Crystal, Space group, Method, Result
Ag2SeO4, "Fddd, #70", r2SCAN, theoretical density 5.77 g/cm3; formation energy with respect to competing phases -55 meV atom⁻¹; cohesive energy (E_coh) 3.34 eV per atom
(111)-oriented Bi2NiMnO6 surface, "C2/c, #15", r2SCAN+U, surface energy 0.85 J m-2